DFT results

Calculations on silicon-site boron (next to 1 Si and 3 Sn) in trigonal Si2GeSn (space group P3m1, no. 156) (1 in 18) with PBE yield a calculated energy of the lowest unoccupied state relative to the highest occupied state of 0.000 eV.
Calculations on a neutral magnesium self-interstitial in double perovskite barium magnesium tungstate (space group Fm-3m, no. 225) (30-atom cell) with PBEsol yield a calculated energy of the lowest unoccupied state relative to the highest occupied state of 0.000 eV.
Calculations on triclinic TiVP4O14 (space group P1, no. 1) with PBE0 yield a calculated energy of the lowest unoccupied state relative to the highest occupied state of 3.696 eV and a largest on-site spin moment of 0.812 μB.
With mBJ, we obtain for a neutral Nb vacancy in TaNb2N3 (space group R32) (under -1% of biaxial strain in the (0001) plane, 24-atom cell) a calculated energy of the lowest unoccupied state relative to the highest occupied state of 0.000 eV.
With PBEsol, we obtain for selenium-site antimony in a sheet of In2SeS (under -1.2% of biaxial strain in its plane, 11.1% Sb) a calculated energy of the lowest unoccupied state relative to the highest occupied state of 0.000 eV.
Calculations on carbon-site indium in orthorhombic CSi7 (space group Pmm2, no. 25) (1 in 4) with r²SCAN yield a calculated energy of the lowest unoccupied state relative to the highest occupied state of 0.000 eV.
Calculations on indium-site iron (site 2 of 3) in monoclinic In3BAs4 (space group Pm, no. 6) (16.7% Fe) with LDA (remark: doubtful: the moment doesn't fit the electron count, so bands are partly filled on this k-mesh) yield a calculated energy of the lowest unoccupied state relative to the highest occupied state of 0.000 eV.
Calculations on molybdenum-site antimony (site 1 of 4) in trigonal Mo4SSe7 (space group P3m1, no. 156) (25% Sb) with LDA yield a calculated energy of the lowest unoccupied state relative to the highest occupied state of 0.000 eV.
With LDA, we obtain for tetragonal LiScCoH5 (space group P4/nmm, no. 129) a calculated energy of the lowest unoccupied state relative to the highest occupied state of 0.172 eV.
With PBE, we obtain for Cd2Hg5Te7 (space group R3m) a calculated energy of the lowest unoccupied state relative to the highest occupied state of 0.000 eV.
Calculations on oxygen-site nitrogen (site 2 of 4) in hexagonal Ag2InGaO4 (space group P-6m2, no. 187) (4.17% N) with optB88-vdW yield a calculated energy of the lowest unoccupied state relative to the highest occupied state of 0.000 eV.
With PBEsol, we obtain for a neutral O vacancy (site 1 of 2) in NbO2 (space group I41/a) (24-atom cell) a calculated energy of the lowest unoccupied state relative to the highest occupied state of 0.000 eV.
With PBEsol, we obtain for a neutral phosphorus-on-gallium antisite defect (site 1 of 2) in monoclinic In2GaAlP4 (space group Cm, no. 8) (32-atom cell) a calculated energy of the lowest unoccupied state relative to the highest occupied state of 0.000 eV.
With LDA, we obtain for a neutral As vacancy (site 1 of 3) in In2Ga2PAs3 (space group Pmm2) (32-atom cell) a calculated energy of the lowest unoccupied state relative to the highest occupied state of 0.000 eV.
Calculations on In substituting for Pb in Pb2ZrTiO6 (space group Pmm2) (1 in 6) with HSEsol yield a calculated energy of the lowest unoccupied state relative to the highest occupied state of 1.167 eV, a net μ_spin per cell of 1 μB and a largest on-site spin moment of 0.168 μB.
With PBEsol, we obtain for silicon-site boron (site 2 of 2) in trigonal Ge5Si (space group P3m1, no. 156) (1 in 6) a calculated energy of the lowest unoccupied state relative to the highest occupied state of 0.000 eV.
With HSE06@PBE, we obtain for tantalum-site ruthenium in orthorhombic lanthanum tantalate (LaTaO4) (space group Cmc21, no. 36) (1 in 4) a calculated energy of the lowest unoccupied state relative to the highest occupied state of 2.394 eV, a net μ_spin per cell of 3 μB and a largest on-site spin moment of 1.887 μB.
With r²SCAN, we obtain for As substituting for Ge (next to 3 Ge and 1 Si) in Ge3Si (space group P2/m) (1 in 24) a calculated energy of the lowest unoccupied state relative to the highest occupied state of 0.000 eV.
Calculations on a neutral Ir vacancy in IrCo3Si4 (space group R3) (32-atom cell) with AM05 yield a calculated energy of the lowest unoccupied state relative to the highest occupied state of 0.000 eV.
With TASK, we obtain for K2PtCl4 (space group P4/mmm) a calculated energy of the lowest unoccupied state relative to the highest occupied state of 2.524 eV.
With HSE06, we obtain for a neutral germanium monovacancy in hexagonal germanium carbide (GeC) (space group P-6m2, no. 187) (36-atom cell) a calculated energy of the lowest unoccupied state relative to the highest occupied state of 0.034 eV.
With HSEsol, we obtain for a neutral tin monovacancy (site 2 of 3) in triclinic Sn3Si5Ge8 (space group P1, no. 1) (32-atom cell) (remark: doubtful: the step to a band edge, which was taken from another method's bands, may not hold here) a calculated energy of the lowest unoccupied state relative to the highest occupied state of 0.000 eV.
Calculations on monoclinic In4GaP4As (space group Cm, no. 8) with PBE yield a calculated energy of the lowest unoccupied state relative to the highest occupied state of 0.017 eV.
Calculations on germanium-site bismuth (next to 6 Li) in hexagonal Li2SrHfGe2 (space group P-62m, no. 189) (1 in 12) with PBEsol yield a calculated energy of the lowest unoccupied state relative to the highest occupied state of 0.000 eV.